Computed values

Within r²SCAN+rVV10, rocksaline MgWN$_{2}$ is found to have a theoretical VBM–CBM gap of 1.20 eV. YPtSb in F-43m was studied in r2SCAN, where its enthalpy of formation equals -1.36 eV per atom.